{"compound": "WV2S2Se4", "space_group": "Cm, No. 8", "method": "rev-vdW-DF2", "density of states N(E) averaged over approximately E_F ± 0.2 eV [states/eV per atom]": 0.508}
{"compound": "MgInVCl6", "space_group": "P312, No. 149", "method": "vdW-DF2", "density of states N(E) averaged over approximately E_F ± 0.2 eV [states/eV per atom]": 0.589, "spin polarization near E_F [%]": 99.80, "largest atomic spin magnetic moment [Bohr magnetons]": 1.990}
{"compound": "vanadium(IV) telluride", "space_group": "R3m, No. 160", "system": "at 1.5 GPa", "method": "rev-vdW-DF2", "density of states N(E) averaged over approximately E_F ± 0.2 eV [states/eV per atom]": 0.532, "Fermi-surface average of v_F [10⁵ m/s]": 2.512, "spin polarization near E_F [%]": -44.01, "largest atomic spin magnetic moment [Bohr magnetons]": 0.794}
{"compound": "Co2Fe3Ni2", "space_group": "R3m, No. 160", "method": "r²SCAN", "density of states N(E) averaged over approximately E_F ± 0.2 eV [states/eV per atom]": 0.882, "spin polarization near E_F [%]": -70.69, "largest atomic spin magnetic moment [Bohr magnetons]": 2.819}
{"compound": "mercury(II) selenide", "space_group": "P6_3/mmc, No. 194", "method": "GGA-PBEsol", "density of states N(E) averaged over approximately E_F ± 0.2 eV [states/eV per atom]": 0.406, "Fermi-surface average of v_F [10⁵ m/s]": 2.568}
{"compound": "HfNiGe2", "space_group": "Pmn2_1, No. 31", "system": "-3% biaxial strain in the (100) plane", "method": "GGA-PBEsol", "density of states N(E) averaged over approximately E_F ± 0.2 eV [states/eV per atom]": 0.341, "strain energy [meV/atom]": 15.54, "average in-plane stress (σ_xx + σ_yy)/2 (tensile > 0) [GPa]": -4.858}
{"compound": "RuSn2", "space_group": "I4/mcm, No. 140", "system": "-0.8% uniaxial strain along [100]", "method": "r²SCAN", "density of states N(E) averaged over approximately E_F ± 0.2 eV [states/eV per atom]": 0.585, "strain energy [meV/atom]": 0.729, "σ (uniaxial, tension positive) [GPa]": -1.480}
{"compound": "Cu3SbSe4", "space_group": "I-42m", "system": "-2.25% biaxial strain in the (110) plane, other dimensions held", "method": "HSE", "density of states N(E) averaged over approximately E_F ± 0.2 eV [states/eV per atom]": 0.049}
{"compound": "MoReS4", "space_group": "P-6m2, No. 187", "system": "at 1 GPa", "method": "LDA", "density of states N(E) averaged over approximately E_F ± 0.2 eV [states/eV per atom]": 0.624, "largest atomic spin magnetic moment [Bohr magnetons]": 0.000}
{"compound": "SrAg2Pd", "space_group": "Cmcm", "method": "MS-B86bl", "density of states N(E) averaged over approximately E_F ± 0.2 eV [states/eV per atom]": 0.325}
{"compound": "W2Pt3", "space_group": "I4/mmm, No. 139", "method": "PBEsol+SOC", "density of states N(E) averaged over approximately E_F ± 0.2 eV [states/eV per atom]": 0.758}
{"compound": "MgInSnSb", "space_group": "P4mm", "system": "-0.75% uniaxial strain along [001]", "method": "HSE", "remark": "doubtful", "density of states N(E) averaged over approximately E_F ± 0.2 eV [states/eV per atom]": 0.415, "Fermi-surface average of v_F [10⁵ m/s]": 9.496}
{"compound": "Ru2AgCu3", "space_group": "Amm2, No. 38", "system": "+3% uniaxial strain along [001], other dimensions held", "method": "HSE", "density of states N(E) averaged over approximately E_F ± 0.2 eV [states/eV per atom]": 0.609, "strain energy [meV/atom]": 7.701, "σ (uniaxial, tension positive) [GPa]": 5.765}
{"compound": "FeMn3Pd3", "space_group": "Cm, No. 8", "method": "r²SCAN", "remark": "not the ground state", "density of states N(E) averaged over approximately E_F ± 0.2 eV [states/eV per atom]": 0.470, "spin polarization near E_F [%]": -39.60, "largest atomic spin magnetic moment [Bohr magnetons]": 4.090}
{"compound": "ZrHg2Sb", "space_group": "I-4m2, No. 119", "system": "-2.4% biaxial strain in the (001) plane, other dimensions held", "method": "r²SCAN", "density of states N(E) averaged over approximately E_F ± 0.2 eV [states/eV per atom]": 0.441, "Fermi-surface average of v_F [10⁵ m/s]": 4.921, "strain energy [meV/atom]": 18.44, "average in-plane stress (σ_xx + σ_yy)/2 (tensile > 0) [GPa]": -5.920}
{"compound": "ZrSi2-type hafnium digermanide", "method": "vdW-DF3-opt2", "density of states N(E) averaged over approximately E_F ± 0.2 eV [states/eV per atom]": 0.271}